Simulation summary

Compound & Space group & System & Theory & Remark & Result \\
\hline
LaIr$_{2}$PdAl$_{4}$ & R$\bar{3}$m, No. 166 & (10$\bar{1}$0) slab, 6.1-Å-thick slab & HISS & doubtful: it includes the strain energy of another functional's geometry & surface energy 1.7 J m⁻² \\
MoP2 & Cmc21 & Br substituting for P (4-fold site), 1 in 24 & HSE06 & - & DOS near E$_{F}$ (about ±0.4 eV) 0.129 states/eV per atom \\
Ti$_{10}$Ga$_{3}$As$_{3}$ & P$\bar{6}$2m, No. 189 & neutral missing Ti atom (V$_\text{Ti}$) (next to 3 As, 3 Ga and 2 Ti), 48-atom host supercell & r2SCAN & - & DOS near E$_{F}$ (about ±0.4 eV) 0.712 states/eV per atom \\
LiTiFePt & F$\bar{4}$3m, No. 216 & (110) slab, 6.2-Å-thick slab & r2SCAN+rVV10 & doubtful: it includes the strain energy of another functional's geometry & surface energy 1.7 J m⁻² \\
Y2Co3Ge & R-3m & neutral Y vacancy, 24-atom cell & PBEsol & doubtful: the cells may be in different spin or electronic states, so their differences needn't come from the stated change & DOS near E$_{F}$ (about ±0.4 eV) 1.171 states/eV per atom \\
hexagonal lithium peroxide & - & substitutional Be impurity at the Li site (Be$_\text{Li}$) (site 2 of 2), 1/16 substitution & GAM & - & substitution energy -0.5 eV \\
ZnMoF$_{6}$ & C2/m, No. 12 & two-dimensional crystal, 2 monolayers & HSE03 & - & theoretical VBM–CBM gap 1.9 eV \\
RbCrSe$_{2}$ & R3m, No. 160 & neutral missing Se atom (V$_\text{Se}$) (site 2 of 2), 28-atom host supercell & HSE06 & doubtful & theoretical widest band gap in the vicinity of the Fermi level 0.799 eV \\
ordered In$_{0.75}$Ga$_{0.25}$P$_{0.5}$Sb$_{0.5}$ & Pm, No. 6 & - & HISS & - & DOS near E$_{F}$ (about ±0.4 eV) 0.036 states/eV per atom \\
Ni$_{6}$HfGe$_{4}$ & P$\bar{6}$m2, No. 187 & substitutional Fe impurity at the Ni site (Fe$_\text{Ni}$) (11-fold site), 1/18 substitution & PBEsol & - & DOS near E$_{F}$ (about ±0.4 eV) 0.526 states/eV per atom \\
In5Sn6 & C2/m & (110) surface, 16.2 Å film & r2SCAN & - & theoretical VBM–CBM gap 0.0 eV \\
Hf$_{5}$ZrS$_{3}$ & R3, No. 146 & - & PET-MAD-S 1.6 (machine-learned potential) & - & Hill-averaged shear modulus G$_{H}$ 74.18 GPa; Hill Young's modulus E$_{H}$ 185.9 GPa; highest zone-center phonon frequency of the computed cell 367.6 1/cm; enthalpy of mixing ΔH$_{mix}$ from the P$\bar{3}$m1 end members Zr$_{2}$S and Hf$_{2}$S 4.302 meV per atom; isotropic Poisson ratio (VRH) 0.253; longitudinal sound speed in the polycrystalline material 4.681 km s⁻¹ \\
BaSr$_{4}$Ca$_{8}$ & C2/m, No. 12 & - & PBEsol & - & DOS near E$_{F}$ (about ±0.4 eV) 1.334 states/eV per atom \\
PtPb$_{3}$Bi & P4$_{2}$/mnm, No. 136 & substitutional In impurity at the Bi site (In$_\text{Bi}$), 1/8 substitution & r2SCAN & - & DOS near E$_{F}$ (about ±0.4 eV) 0.402 states/eV per atom \\
Lu$_{2}$CCl$_{2}$ & R$\bar{3}$m, No. 166 & - & r2SCAN+D3(BJ) & - & electron effective mass 0.50 m_0 \\
Ba2LaCo2TaO8 & P4/mmm & neutral Ba vacancy, 28-atom cell, from the pure elements & r2SCAN+rVV10 & doubtful: it includes the strain energy of another functional's geometry & ΔE$_{f}$ 6.3 eV \\
Hg2Zn2STe3 & Cm & (010) surface, 10.8 Å film & r2SCAN & - & surface energy 0.2 J m⁻² \\
Y$_{3}$Pt$_{2}$Ni & - & thin (110)-oriented layer, roughly 12 Å in thickness, a {110} face of the cubic parent, outermost platinum substituted with gold & HSE06 & doubtful & workfunction 3.2 eV \\
CoNi2Zn & I4/mmm & (100) surface, 7.1 Å film & HSE06 & doubtful: it includes the strain energy of another functional's geometry & surface energy 1.5 J m⁻² \\
ordered YSc$_{2}$In$_{0.5}$Ga$_{0.5}$C & I4/mmm, No. 139 & - & HSE06 & - & volume 20 Å³ per atom \\
RuCoNi & C2/m, No. 12 & (100) slab, 15.7-Å-thick slab & r2SCAN & - & net magnetization 1.0 Bohr magnetons per atom \\
ZrCrB & P4/nmm & neutral Cr vacancy, 24-atom cell, from the pure elements & optB88-vdW & doubtful: it includes the strain energy of another functional's geometry & ΔE$_{f}$ 2.7 eV \\
BaAs$_{2}$O$_{6}$ & C2/c, No. 15 & substitutional I impurity at the As site (I$_\text{As}$) (6-fold site), 1/8 substitution & HSEsol & - & theoretical widest band gap in the vicinity of the Fermi level 3.996 eV; theoretical E$_{LUMO}$ − E$_{HOMO}$ 3.996 eV \\
Rh$_{8}$Sn & I4/mmm, No. 139 & (001) slab, 3.8-Å-thick slab & HSE06 & - & theoretical VBM–CBM gap 0.0 eV \\